First-principles data

α-cristobalite SiO$_{2}$(101) at a single-silanol coverage of 4.9 groups/nm², etch step (*NH)2(*O)SiF + HCl(g) → (*NH)2SiClF + *OH (HCl breaking the Si-O back bond; NH in place of two of the site's O neighbours), 1.63 nm² cell
functional: r2SCAN+rVV10
remark: charges from the smooth valence density
sum of the Bader charges of the atoms from the gas phase at the TS: -0.02 e
total Bader charge of the gas-derived atoms in the adsorbed product state: -0.09 e